{"compound": "L12 Pt₃V", "system": "biaxial ε∥ = -1.5%, (111) plane", "method": "DFT (PBEsol)", "density of states within about 0.2 eV of the Fermi level [states/eV per atom]": 1.110, "mean Fermi velocity [10⁵ m/s]": 2.585, "spin polarisation near the Fermi level [%]": 73.09, "largest spin moment on one atom [μB]": 1.344, "experimental value": "unstrained Pt3V (phase not stated): ordered moment = 1 μB (for V, 1.7 K, atomically ordered)"}
{"compound": "W2Mo3", "space_group": "C2/m", "method": "DFT (r2SCAN)", "density of states within about 0.2 eV of the Fermi level [states/eV per atom]": 0.502}
{"compound": "CoCuSeTe", "system": "sheet", "method": "rSCAN", "density of states within about 0.2 eV of the Fermi level [states/eV per atom]": 0.576, "spin polarisation near the Fermi level [%]": -46.07, "largest spin moment on one atom [μB]": 2.082}
{"compound": "D019 SnV₃", "space_group": "P6₃/mmc, #194", "method": "DFT (r2SCAN)", "density of states within about 0.2 eV of the Fermi level [states/eV per atom]": 1.161}